Simulation summary

compound	system	theory	remark	log₁₀ of the net reaction rate per surface site (s⁻¹) at 150 °C, side reactions ignored	log₁₀ of the net reaction rate per surface site (s⁻¹) at 250 °C, side reactions ignored	log₁₀ of the net reaction rate per surface site (s⁻¹) at 350 °C, side reactions ignored
amorphous HfO₂ with 6.7 OH/nm²	reaction O-H* + Hf(NMe2)4 → O-Hf(NMe2)3* + HNMe2 (Hf(NMe2)4 = tetrakis(dimethylamido)hafnium) at a full inhibitor layer of CF3C2H4SH (bound by CF3C2H4SH + OH* → C3H4SF3* + H2O; 3.3 per nm²), 1.19 nm² cell, gas at 10 Pa	transition-state theory on r2SCAN+rVV10	not checked against measurements; an unconfirmed saddle; one patch of a glass that a learned potential made; the separated products may be too high; with estimated vibrations	-6.3	-6.6	-6.9